Calculated properties

Task: estimate the PBEsol result for RbAsF4 (C2).
Answer: highest zone-center phonon frequency of the computed cell 627.1 cm⁻¹

Task: estimate the PET-OMAD-S (machine-learned potential) result for Y2GeS (R-3m).
Answer: highest zone-center phonon frequency of the computed cell 253.4 cm⁻¹

Task: estimate the r2SCAN result for In4Sn2SeS (I-4).
Answer: highest zone-center phonon frequency of the computed cell 217.2 cm⁻¹ and ΔH_mix relative to In2SnSe (I-42d) and In2SnS (I-42d) 1.169 meV atom⁻¹

Q: What does MACE-MPA-0 (machine-learned potential) give for MoCu2Al (Cmmm)?
A: The highest zone-center phonon frequency of the computed cell is 316.4 cm⁻¹.

Task: estimate the PET-OMat-S (machine-learned potential) result for TaPt5 (P2/m).
Answer: highest zone-center phonon frequency of the computed cell 182.0 cm⁻¹

Q: What does r2SCAN give for BeCu2GeSe2S2 (C2)?
A: The highest zone-center phonon frequency of the computed cell is 531.0 cm⁻¹ and the ΔH_mix relative to BeCu2GeS4 (I-42m) and BeCu2GeSe4 (I-42m) is 4.170 meV atom⁻¹.

Q: What does r2SCAN+D3(BJ) give for Au2InGaTe4 (P1)?
A: The highest zone-center phonon frequency of the computed cell is 238.6 cm⁻¹.

Q: What does r2SCAN give for K2GeAs2 (Ibam)?
A: The highest zone-center phonon frequency of the computed cell is 271.8 cm⁻¹.